[transition-state theory on rev-vdW-DF2//r2SCAN+rVV10 (no better than guessing on published processes)] bare Mo(110) versus dried amorphous SiO2, with strained, exposed Si and 1.4 free OH per nm², initial uptake of MoO2Cl2 after the inhibitor (dimethylamino)trimethylsilane (100 Pa; a full layer wherever it stays), under 10 Pa of precursor (remark: this method missed its lab check on sticking probabilities; first steps on ideal surfaces, not a film's selectivity; one patch of a glass that a learned potential made; the slab has a lower form; this approach missed its lab check on selectivity; uptake on Mo(110) may be too high): log10 of the uptake rate on Mo(110) over that on dried SiO2 (250 °C) = 6.5